WTaAs<sub>3</sub> (C2/m) by HISS => calculated energy gap 0.0 eV
Hf<sub>3</sub>Pt<sub>2</sub>PdZnIn<sub>2</sub> (Amm2), (0 1 0) surface plane, 6.4 Å film by HSE06 hybrid DFT => calculated energy gap 0.0 eV
Hf<sub>2</sub>TiMoN<sub>2</sub> (Amm2) by r2SCAN+D3(BJ)-ATM+SOC => calculated energy gap 0.0 eV
PdAu<sub>5</sub>InSb (Amm2) by HSE06 hybrid DFT => calculated energy gap 0.0 eV
KAuSe (Cmcm), (010) surface, 8.1 Å film by HSE06 hybrid DFT => calculated energy gap 2.9 eV
NiCu<sub>4</sub> (I4/m), (1 1 0) surface plane, 7.9 Å film by PBEsol+DMFT => calculated energy gap 0.0 eV [expt.: bulk Cu0.8Ni0.2 (alloy): band gap 0 eV (metallic, no gap)]
MgIn2 (P-62m) by GGA-PBEsol => calculated energy gap 0.0 eV
FeF<sub>2</sub> (ferrous fluoride) (C2/m) by HSE06 hybrid DFT (remark: not the ground state; doubtful) => calculated energy gap 2.7 eV
CaRhSb<sub>2</sub> (P4/nmm), (1 0 0) surface plane, 4.3 Å film by HSE06 hybrid DFT => calculated energy gap 0.0 eV
MgAu<sub>2</sub>Sn (Fm-3m) by optB86b-vdW => calculated energy gap 0.0 eV
Mg3IrAu2 (P4/mmm), (110) surface, 8.8 Å film by HSE06 hybrid DFT => calculated energy gap 0.0 eV
Ir<sub>4</sub>Al, (100)-oriented film, about 9 Å thick ({310} on the underlying cubic axes), with Pt for the outermost Ir by BEEF-vdW => calculated energy gap 0.0 eV